Pt2SSe3 (P21/m), sheet, 1 layer
functional: HSE06+D3(BJ)
remark: doubtful: this k-mesh is coarse for a metal
electron affinity: 4.20 eV